crystal & system & functional & remark & result \\
\hline
gas-phase reaction AsMe2(NEt2) → AsMe2 + NEt2 & - & PBE0-D3(BJ) & not checked against measurements & BDE at 298 K 220.7 kJ mol⁻¹; molar reaction entropy Δ_rS_m at 298 K and 1 bar 192 J/(mol K) \\
gas-phase reaction Ba(iPr-amd)2 → Ba(iPr-amd) + iPr-amd & iPr-amd: N,N'-diisopropylacetamidinato & ωB97M-V//PBE0-D3(BJ) & not checked against measurements & BDE at 298 K 400.6 kJ mol⁻¹; Gibbs free energy of reaction at 298 K and 1 bar 332 kJ mol⁻¹; Gibbs free energy of reaction at 500 K and 1 bar 282 kJ mol⁻¹; Gibbs free energy of reaction at 700 K and 1 bar 233 kJ mol⁻¹ \\
gas-phase reaction Fe(CO)4(CNMe) → Fe(CO)3(CNMe) + CO & CNMe: methyl isocyanide & CCSD(T)//PBE0-D3(BJ) & a ground state's spin is unsure; a large T1 diagnostic & BDE at 298 K 180.7 kJ mol⁻¹ \\
gas-phase reaction SiH2Et2 → SiHEt2 + H & - & ωB97M(2)//PBE0-D3(BJ) & - & BDE at 298 K 392.6 kJ mol⁻¹ \\
gas-phase reaction PMe2I → PMe2 + I & - & r2SCAN-D4//PBE0-D3(BJ) & - & BDE at 298 K 219.4 kJ mol⁻¹ \\
gas-phase reaction MgCp(NEtMe) → MgCp + NEtMe & - & CCSD(T)//PBE0-D3(BJ) & not checked against measurements & BDE at 298 K 294.1 kJ mol⁻¹ \\
the gas-phase reaction GaEt3(py) → GaEt3 + pyridine & py: pyridine & r2SCAN-D4//PBE0-D3(BJ) & this method missed its lab check & BDE at 298 K 82.2 kJ mol⁻¹ \\
gas-phase reaction Hf(NMe2)(OiPr)3 → Hf(NMe2)(OiPr)2 + OiPr & - & ωB97M-V//PBE0-D3(BJ) & not checked against measurements & BDE at 298 K 499.3 kJ mol⁻¹; Gibbs free energy of reaction at 298 K and 1 bar 443 kJ mol⁻¹; Gibbs free energy of reaction at 500 K and 1 bar 402 kJ mol⁻¹; Gibbs free energy of reaction at 700 K and 1 bar 361 kJ mol⁻¹ \\